First-principles data

We ran GGA-PBE on ordered In0.25Ga0.75P0.75As0.125Sb0.125 (Cm) and found that its density is 4.527 g/cm³, its mean distance to the nearest neighbour is 2.432 Å, its lattice constant a is 26.64 Å, its lattice constant b is 4.056 Å, its lattice constant c is 7.029 Å and its β of the conventional cell is 95.34 °. When IrCu2Al3 (010) (Cmmm) (thickness t = 18.8 Å) is calculated with optB88-vdW, the work function is 4.72 eV. When Cd2HgSe2S (P3m1) is calculated with GGA-PBE, the theoretical band gap is 0.00 eV. We ran rVV10 on an atomically thin sheet of NiBr2 (R-3m) (thickness 1 layer) and found that its ionization energy is 6.15 eV. When an atomically thin sheet of PbSnO2 (P4mm) (thickness 1 layer) is calculated with DFT-LDA, the cleavage energy is 0.50 J/m2. When SnGeCSi5 (Amm2) is calculated with PET-OMat-S (machine-learned potential), the shear modulus (Hill average) is 28.51 GPa, the Young's modulus (Hill average) is 76.23 GPa, the highest zone-centre vibration of the computed cell is 607.7 cm⁻¹, the Poisson's ratio (Hill average) is 0.337, the Vickers hardness (empirical estimate) is 4.306 GPa and the longitudinal speed of sound in a polycrystal is 5.475 km/s. When a neutral oxygen vacancy defect (site 2 of 8) in CaCdBi4O12 (Pm) (cell size N_atoms = 36) is calculated with HSEsol, the theoretical widest gap near the Fermi level is 0.994 eV and the theoretical gap between filled and empty levels is 0.994 eV. When TaNb3P4 (Pmm2) is calculated with PET-OMat-S (machine-learned potential), the elastic Debye temperature is 523.7 K. We ran GGA-PBE on Sc2InN3 (P-3m1) and found that its lattice constant a is 3.246 Å and its lattice constant c is 15.82 Å. We ran HSE06@PBE on ordered In0.5Al0.5As0.5P0.5 (P3m1) and found that its theoretical widest gap near the Fermi level is 2.043 eV and its theoretical gap between filled and empty levels is 2.043 eV. When a sheet of ZnIn2S4 (P63mc) (1 layer) is calculated with DFT-LDA (remark: doubtful), the work function is 6.67 eV. We ran GGA-PBE on TiMoP2 (Imm2) and found that its formation energy is -0.93 eV/atom. When an atomically thin sheet of Bi2Te3 (R-3m) (thickness 1 layer) is calculated with DFT-LDA, the cleavage energy is 0.39 J/m2. We ran DFT-LDA on an atomically thin sheet of ordered Sn0.5Ge0.5Se0.5Te0.5 (Pmc21) (thickness of 3 layers) and found that its theoretical smallest direct gap is 0.758 eV. We ran r²SCAN on WMo2C3 (Cm) and found that its formation energy is -0.21 eV/atom. When a neutral P vacancy in Na3Sc3Ag6As4P2 (P321) (36-atom cell) is calculated with HSE, the theoretical widest gap near the Fermi level is 0.206 eV and the theoretical gap between filled and empty levels is 0.000 eV. We ran GGA-PBEsol on Zn2SeS (P-4m2) and found that its elastic constant C44 is 42.11 GPa, its Poisson's ratio (Hill average) is 0.311, its longitudinal speed of sound in a polycrystal is 4.832 km/s, its transverse speed of sound in a polycrystal is 2.530 km/s and its elastic Debye temperature is 306.4 K. We ran DFT-LDA on TiGeSi (001) (C2/c) (thickness t = 10.9 Å) and found that its density of states within about 0.2 eV of the Fermi level is 0.619 states/eV per atom. We ran AM05 on SnGeSi6O16 (Fmmm) and found that its mean electron effective mass is 0.39 m_e. We ran GGA-PBEsol on a neutral hafnium vacancy defect in SrHfSb2 (R-3m) (cell size N_atoms = 28) and found that its density of states within about 0.4 eV of the Fermi level is 0.425 states/eV per atom. When ordered Pb3Cd0.5Hg0.5SeTe3 (Imm2) is calculated with GGA-PBEsol, the mean distance from Cd to its 4 nearest neighbours is 2.888 Å. When a sheet of 3R-TaS2 (R3m) (1 layer) is calculated with PBE+D3(BJ), the cleavage energy is 0.54 J/m2. When a (100) film of HfTiSi2 (about 7 Å thick (on the ordered crystal's own axes), with Ta for the outermost Ti) is calculated with DFT-LDA, the work function is 4.21 eV. We ran GGA-PBE on WCrGe2Si2 (Amm2) and found that its density of states within about 0.4 eV of the Fermi level is 0.246 states/eV per atom.